Task: estimate the HSE06+SOC result for hole transport in BaCa2As2O8 [R-3] (remark: The holes are so heavy that they may hop rather than move in bands, which the calculation assumes).
Answer: Seebeck coefficient (1e+18 cm⁻³ doping, 300 K) 798 μV K⁻¹, Seebeck coefficient (1e+19 cm⁻³ doping, 300 K) 600 μV K⁻¹, Seebeck coefficient (1e+20 cm⁻³ doping, 300 K) 403 μV K⁻¹ and Seebeck coefficient (1e+21 cm⁻³ doping, 300 K) 211 μV K⁻¹

Q: What does HSE06+SOC give for electrons as charge carriers in Sn5SeS4 [C2/m]?
A: The Seebeck coefficient (1e+18 cm⁻³ doping, 300 K) is -173 μV K⁻¹, the Seebeck coefficient (1e+19 cm⁻³ doping, 300 K) is -238 μV K⁻¹, the Seebeck coefficient (1e+20 cm⁻³ doping, 300 K) is -80 μV K⁻¹ and the Seebeck coefficient (1e+21 cm⁻³ doping, 300 K) is -25 μV K⁻¹.

Q: What does r2SCAN+SOC give for holes in Cs3As5O9 [P31m]?
A: The Seebeck coefficient (1e+18 cm⁻³ doping, 300 K) is 715 μV K⁻¹, the Seebeck coefficient (1e+19 cm⁻³ doping, 300 K) is 516 μV K⁻¹, the Seebeck coefficient (1e+20 cm⁻³ doping, 300 K) is 319 μV K⁻¹ and the Seebeck coefficient (1e+21 cm⁻³ doping, 300 K) is 130 μV K⁻¹.

Q: What does r2SCAN+SOC give for electrons as charge carriers in Mo3WTe6Se2 [P-6m2] (remark: The undoped crystal's own electrons and holes change the coefficient by 10 μV/K or more up to 10¹⁸ per cm³ at 600 K and up to 10¹⁹ at 900 K, and the second set's often at heavier doping and lower temperature too. Those values hang on the gap, and on giving electrons and holes the same relaxation time. r2SCAN usually makes a gap too narrow)?
A: The Seebeck coefficient (1e+18 cm⁻³ doping, 300 K) is -444 μV K⁻¹, the Seebeck coefficient (1e+19 cm⁻³ doping, 300 K) is -247 μV K⁻¹ and the Seebeck coefficient (1e+20 cm⁻³ doping, 300 K) is -66 μV K⁻¹.

Q: What does r2SCAN+SOC give for electrons in Pb2As3O6Br [P21/m]?
A: The Seebeck coefficient (1e+18 cm⁻³ doping, 300 K) is -583 μV K⁻¹, the Seebeck coefficient (1e+19 cm⁻³ doping, 300 K) is -386 μV K⁻¹, the Seebeck coefficient (1e+20 cm⁻³ doping, 300 K) is -198 μV K⁻¹ and the Seebeck coefficient (1e+21 cm⁻³ doping, 300 K) is -65 μV K⁻¹.

Task: estimate the r2SCAN+SOC result for holes in ZrSnO3 [R-3].
Answer: Seebeck coefficient (1e+18 cm⁻³ doping, 300 K) 427 μV K⁻¹, Seebeck coefficient (1e+19 cm⁻³ doping, 300 K) 235 μV K⁻¹, Seebeck coefficient (1e+20 cm⁻³ doping, 300 K) 82 μV K⁻¹ and Seebeck coefficient (1e+21 cm⁻³ doping, 300 K) 19 μV K⁻¹

Task: estimate the r2SCAN+SOC result for hole transport in cubic hafnium tungstate (remark: The holes are so heavy that they may hop rather than move in bands, which the calculation assumes).
Answer: Seebeck coefficient (1e+18 cm⁻³ doping, 300 K) 757 μV K⁻¹, Seebeck coefficient (1e+19 cm⁻³ doping, 300 K) 559 μV K⁻¹, Seebeck coefficient (1e+20 cm⁻³ doping, 300 K) 361 μV K⁻¹ and Seebeck coefficient (1e+21 cm⁻³ doping, 300 K) 167 μV K⁻¹

Q: What does HSE06+SOC give for electrons as charge carriers in AuSbTe [C2/c]?
A: The Seebeck coefficient (1e+18 cm⁻³ doping, 300 K) is -485 μV K⁻¹, the Seebeck coefficient (1e+19 cm⁻³ doping, 300 K) is -290 μV K⁻¹, the Seebeck coefficient (1e+20 cm⁻³ doping, 300 K) is -116 μV K⁻¹ and the Seebeck coefficient (1e+21 cm⁻³ doping, 300 K) is -29 μV K⁻¹.

Q: What does r2SCAN+SOC give for hole transport in PbZrO3 (lead zirconate) [P21/c]?
A: The Seebeck coefficient (1e+18 cm⁻³ doping, 300 K) is 734 μV K⁻¹, the Seebeck coefficient (1e+19 cm⁻³ doping, 300 K) is 536 μV K⁻¹, the Seebeck coefficient (1e+20 cm⁻³ doping, 300 K) is 338 μV K⁻¹ and the Seebeck coefficient (1e+21 cm⁻³ doping, 300 K) is 148 μV K⁻¹.

Task: estimate the r2SCAN+SOC result for electrons as charge carriers in magnesium zinc tin arsenide MgZnSn2As4 [I-4] (remark: The undoped crystal's own electrons and holes change the coefficient by 10 μV/K or more up to 10¹⁸ per cm³ at 900 K, and the second set's often at heavier doping and lower temperature too. Those values hang on the gap, and on giving electrons and holes the same relaxation time. r2SCAN usually makes a gap too narrow. HSE06 gives these bands a gap of 0.93 eV).
Answer: Seebeck coefficient (1e+18 cm⁻³ doping, 300 K) -148 μV K⁻¹, Seebeck coefficient (1e+19 cm⁻³ doping, 300 K) -48 μV K⁻¹ and Seebeck coefficient (1e+20 cm⁻³ doping, 300 K) -52 μV K⁻¹

Task: estimate the HSE06+SOC result for hole transport in zinc blende cadmium telluride.
Answer: Seebeck coefficient (1e+18 cm⁻³ doping, 300 K) 463 μV K⁻¹, Seebeck coefficient (1e+19 cm⁻³ doping, 300 K) 269 μV K⁻¹, Seebeck coefficient (1e+20 cm⁻³ doping, 300 K) 104 μV K⁻¹ and Seebeck coefficient (1e+21 cm⁻³ doping, 300 K) 30 μV K⁻¹

Task: estimate the r2SCAN+SOC result for holes in Cu2ZrS3 [C2/m] (remark: The undoped crystal's own electrons and holes change the coefficient by 10 μV/K or more up to 10¹⁸ per cm³ at 600 K and up to 10¹⁹ at 900 K, and the second set's often at heavier doping and lower temperature too. Those values, of which some even have their sign reversed, hang on the gap, and on giving electrons and holes the same relaxation time. r2SCAN usually makes a gap too narrow. HSE06 gives these bands a gap of 1.39 eV).
Answer: Seebeck coefficient (1e+18 cm⁻³ doping, 300 K) 636 μV K⁻¹, Seebeck coefficient (1e+19 cm⁻³ doping, 300 K) 438 μV K⁻¹, Seebeck coefficient (1e+20 cm⁻³ doping, 300 K) 245 μV K⁻¹ and Seebeck coefficient (1e+21 cm⁻³ doping, 300 K) 90 μV K⁻¹

Task: estimate the r2SCAN+SOC result for hole transport in dysprosium palladium antimonide DyPdSb [P63mc] (remark: The undoped crystal's own electrons and holes change the coefficient by 10 μV/K or more up to 10²⁰ per cm³ at 300 K, up to 10²⁰ at 600 K and up to 10²⁰ at 900 K, and the second set's often at heavier doping and lower temperature too. Those values, of which some even have their sign reversed, hang on the overlap, and on giving electrons and holes the same relaxation time. In the DFT code and without spin-orbit coupling, HSE06 gives these bands no gap).
Answer: Seebeck coefficient (1e+18 cm⁻³ doping, 300 K) -14 μV K⁻¹, Seebeck coefficient (1e+19 cm⁻³ doping, 300 K) -13 μV K⁻¹ and Seebeck coefficient (1e+20 cm⁻³ doping, 300 K) 5 μV K⁻¹

Task: estimate the HSE06+SOC result for hole transport in barium phosphide Ba3P4 [Fdd2].
Answer: Seebeck coefficient (1e+18 cm⁻³ doping, 300 K) 480 μV K⁻¹, Seebeck coefficient (1e+19 cm⁻³ doping, 300 K) 286 μV K⁻¹, Seebeck coefficient (1e+20 cm⁻³ doping, 300 K) 133 μV K⁻¹ and Seebeck coefficient (1e+21 cm⁻³ doping, 300 K) 76 μV K⁻¹

Q: What does r2SCAN+SOC give for hole transport in NiP (nickel monophosphide) [Pbca] (remark: The undoped crystal's own electrons and holes change the coefficient by 10 μV/K or more up to 10²¹ per cm³ at 300 K, up to 10²¹ at 600 K and up to 10²¹ at 900 K, and the second set's often at heavier doping and lower temperature too. Those values, of which some even have their sign reversed, hang on the overlap, and on giving electrons and holes the same relaxation time. r2SCAN can close a real gap. HSE06 gives these bands no gap)?
A: The Seebeck coefficient (1e+18 cm⁻³ doping, 300 K) is -4 μV K⁻¹, the Seebeck coefficient (1e+19 cm⁻³ doping, 300 K) is -4 μV K⁻¹, the Seebeck coefficient (1e+20 cm⁻³ doping, 300 K) is -4 μV K⁻¹ and the Seebeck coefficient (1e+21 cm⁻³ doping, 300 K) is -1 μV K⁻¹.

Q: What does HSE06+SOC give for electrons in Sr2Zr7O16 [R-3]?
A: The Seebeck coefficient (1e+18 cm⁻³ doping, 300 K) is -736 μV K⁻¹, the Seebeck coefficient (1e+19 cm⁻³ doping, 300 K) is -538 μV K⁻¹, the Seebeck coefficient (1e+20 cm⁻³ doping, 300 K) is -340 μV K⁻¹ and the Seebeck coefficient (1e+21 cm⁻³ doping, 300 K) is -144 μV K⁻¹.

Task: estimate the HSE06+SOC result for holes in MgSnP2 [I-42d].
Answer: Seebeck coefficient (1e+18 cm⁻³ doping, 300 K) 497 μV K⁻¹, Seebeck coefficient (1e+19 cm⁻³ doping, 300 K) 311 μV K⁻¹, Seebeck coefficient (1e+20 cm⁻³ doping, 300 K) 165 μV K⁻¹ and Seebeck coefficient (1e+21 cm⁻³ doping, 300 K) 62 μV K⁻¹

Task: estimate the r2SCAN+SOC result for holes in GeSb2Te4 [R3m] (remark: The undoped crystal's own electrons and holes change the coefficient by 10 μV/K or more up to 10¹⁹ per cm³ at 300 K, up to 10²⁰ at 600 K and up to 10²⁰ at 900 K, and the second set's often at heavier doping and lower temperature too. Those values hang on the overlap, and on giving electrons and holes the same relaxation time. r2SCAN can close a real gap. HSE06 gives these bands no gap).
Answer: Seebeck coefficient (1e+18 cm⁻³ doping, 300 K) 14 μV K⁻¹, Seebeck coefficient (1e+19 cm⁻³ doping, 300 K) 23 μV K⁻¹, Seebeck coefficient (1e+20 cm⁻³ doping, 300 K) 63 μV K⁻¹ and Seebeck coefficient (1e+21 cm⁻³ doping, 300 K) 19 μV K⁻¹

Q: What does HSE06+SOC give for hole transport in NaCl-type yttrium bismuthide?
A: The Seebeck coefficient (1e+18 cm⁻³ doping, 300 K) is -7 μV K⁻¹, the Seebeck coefficient (1e+19 cm⁻³ doping, 300 K) is -7 μV K⁻¹, the Seebeck coefficient (1e+20 cm⁻³ doping, 300 K) is -6 μV K⁻¹ and the Seebeck coefficient (1e+21 cm⁻³ doping, 300 K) is -1 μV K⁻¹.

Task: estimate the HSE06+SOC result for hole transport in B2 strontium oxide.
Answer: Seebeck coefficient (1e+18 cm⁻³ doping, 300 K) 646 μV K⁻¹, Seebeck coefficient (1e+19 cm⁻³ doping, 300 K) 449 μV K⁻¹, Seebeck coefficient (1e+20 cm⁻³ doping, 300 K) 259 μV K⁻¹ and Seebeck coefficient (1e+21 cm⁻³ doping, 300 K) 111 μV K⁻¹

Q: What does HSE06+SOC give for hole transport in C3H12NNaO8P2 [P-1] (remark: The holes are so heavy that they may hop rather than move in bands, which the calculation assumes)?
A: The Seebeck coefficient (1e+18 cm⁻³ doping, 300 K) is 709 μV K⁻¹, the Seebeck coefficient (1e+19 cm⁻³ doping, 300 K) is 510 μV K⁻¹, the Seebeck coefficient (1e+20 cm⁻³ doping, 300 K) is 311 μV K⁻¹ and the Seebeck coefficient (1e+21 cm⁻³ doping, 300 K) is 104 μV K⁻¹.

Q: What does r2SCAN+SOC give for electrons as charge carriers in barium calcium indium oxide BaCa2In6O12 [P-6]?
A: The Seebeck coefficient (1e+18 cm⁻³ doping, 300 K) is -329 μV K⁻¹, the Seebeck coefficient (1e+19 cm⁻³ doping, 300 K) is -148 μV K⁻¹ and the Seebeck coefficient (1e+20 cm⁻³ doping, 300 K) is -40 μV K⁻¹.

Task: estimate the HSE06+SOC result for electrons as charge carriers in calcium copper arsenide CaCuAs [P63/mmc].
Answer: Seebeck coefficient (1e+18 cm⁻³ doping, 300 K) -616 μV K⁻¹, Seebeck coefficient (1e+19 cm⁻³ doping, 300 K) -418 μV K⁻¹, Seebeck coefficient (1e+20 cm⁻³ doping, 300 K) -226 μV K⁻¹ and Seebeck coefficient (1e+21 cm⁻³ doping, 300 K) -81 μV K⁻¹

Q: What does r2SCAN+SOC give for electrons as charge carriers in glaserite-type V2YK3O8?
A: The Seebeck coefficient (1e+18 cm⁻³ doping, 300 K) is -619 μV K⁻¹, the Seebeck coefficient (1e+19 cm⁻³ doping, 300 K) is -422 μV K⁻¹, the Seebeck coefficient (1e+20 cm⁻³ doping, 300 K) is -234 μV K⁻¹ and the Seebeck coefficient (1e+21 cm⁻³ doping, 300 K) is -86 μV K⁻¹.

Task: estimate the r2SCAN+SOC result for electrons as charge carriers in barium bismuth selenide BaBi2Se4 [Cmcm] (remark: The undoped crystal's own electrons and holes change the coefficient by 10 μV/K or more up to 10¹⁸ per cm³ at 600 K and up to 10¹⁹ at 900 K, and the second set's often at heavier doping and lower temperature too. Those values hang on the gap, and on giving electrons and holes the same relaxation time. r2SCAN usually makes a gap too narrow. HSE06 gives these bands a gap of 0.38 eV).
Answer: Seebeck coefficient (1e+18 cm⁻³ doping, 300 K) -256 μV K⁻¹, Seebeck coefficient (1e+19 cm⁻³ doping, 300 K) -105 μV K⁻¹ and Seebeck coefficient (1e+20 cm⁻³ doping, 300 K) -39 μV K⁻¹

Q: What does r2SCAN+SOC give for hole transport in AgTaO3 (silver tantalate) [R3c]?
A: The Seebeck coefficient (1e+18 cm⁻³ doping, 300 K) is 770 μV K⁻¹, the Seebeck coefficient (1e+19 cm⁻³ doping, 300 K) is 571 μV K⁻¹, the Seebeck coefficient (1e+20 cm⁻³ doping, 300 K) is 374 μV K⁻¹ and the Seebeck coefficient (1e+21 cm⁻³ doping, 300 K) is 182 μV K⁻¹.

Q: What does r2SCAN+SOC give for hole transport in calcium arsenide CaAs3 [P-1] (remark: The undoped crystal's own electrons and holes change the coefficient by 10 μV/K or more up to 10¹⁹ per cm³ at 300 K, up to 10²⁰ at 600 K and up to 10²⁰ at 900 K, and the second set's often at heavier doping and lower temperature too. Those values, of which some even have their sign reversed, hang on the overlap, and on giving electrons and holes the same relaxation time. r2SCAN can close a real gap)?
A: The Seebeck coefficient (1e+18 cm⁻³ doping, 300 K) is 14 μV K⁻¹, the Seebeck coefficient (1e+19 cm⁻³ doping, 300 K) is 58 μV K⁻¹, the Seebeck coefficient (1e+20 cm⁻³ doping, 300 K) is 104 μV K⁻¹ and the Seebeck coefficient (1e+21 cm⁻³ doping, 300 K) is 32 μV K⁻¹.

Q: What does r2SCAN+SOC give for electrons as charge carriers in AgTaF6 (silver hexafluorotantalate) [P42/mcm] (remark: The electrons are so heavy that they may hop rather than move in bands, which the calculation assumes)?
A: The Seebeck coefficient (1e+18 cm⁻³ doping, 300 K) is -629 μV K⁻¹, the Seebeck coefficient (1e+19 cm⁻³ doping, 300 K) is -433 μV K⁻¹, the Seebeck coefficient (1e+20 cm⁻³ doping, 300 K) is -252 μV K⁻¹ and the Seebeck coefficient (1e+21 cm⁻³ doping, 300 K) is -129 μV K⁻¹.

Q: What does r2SCAN+SOC give for electrons in Sr3V2O8 [R-3m]?
A: The Seebeck coefficient (1e+18 cm⁻³ doping, 300 K) is -694 μV K⁻¹, the Seebeck coefficient (1e+19 cm⁻³ doping, 300 K) is -496 μV K⁻¹, the Seebeck coefficient (1e+20 cm⁻³ doping, 300 K) is -300 μV K⁻¹ and the Seebeck coefficient (1e+21 cm⁻³ doping, 300 K) is -120 μV K⁻¹.

Task: estimate the r2SCAN+SOC result for hole transport in copper molybdenum oxide Cu2MoO4 [Fddd].
Answer: Seebeck coefficient (1e+18 cm⁻³ doping, 300 K) 556 μV K⁻¹, Seebeck coefficient (1e+19 cm⁻³ doping, 300 K) 359 μV K⁻¹, Seebeck coefficient (1e+20 cm⁻³ doping, 300 K) 173 μV K⁻¹ and Seebeck coefficient (1e+21 cm⁻³ doping, 300 K) 49 μV K⁻¹

Task: estimate the r2SCAN+SOC result for holes in Zn2SnGeP4 [I-4].
Answer: Seebeck coefficient (1e+18 cm⁻³ doping, 300 K) 521 μV K⁻¹, Seebeck coefficient (1e+19 cm⁻³ doping, 300 K) 327 μV K⁻¹, Seebeck coefficient (1e+20 cm⁻³ doping, 300 K) 157 μV K⁻¹ and Seebeck coefficient (1e+21 cm⁻³ doping, 300 K) 42 μV K⁻¹

Task: estimate the r2SCAN+SOC result for hole transport in barium copper sulfide BaCu2S2 [Pnma].
Answer: Seebeck coefficient (1e+18 cm⁻³ doping, 300 K) 488 μV K⁻¹, Seebeck coefficient (1e+19 cm⁻³ doping, 300 K) 293 μV K⁻¹, Seebeck coefficient (1e+20 cm⁻³ doping, 300 K) 122 μV K⁻¹ and Seebeck coefficient (1e+21 cm⁻³ doping, 300 K) 48 μV K⁻¹